Q: What does r²SCAN+rVV10 give for monoclinic Ca5UN5 [C2/m, no. 12]?
A: The volume is 16 Å³ per atom.

Task: estimate the PBEsol result for tetragonal HfNi2Rh [P4/mmm, no. 123].
Answer: volume 13 Å³ per atom

Q: What does r2SCAN give for orthorhombic Ce2ZrN3 [Immm, no. 71]?
A: The volume is 15 Å³ per atom.

Q: What does r²SCAN+U give for monoclinic Fe7Tc(AsO4)8 [Pm, no. 6]?
A: The volume is 12 Å³ per atom.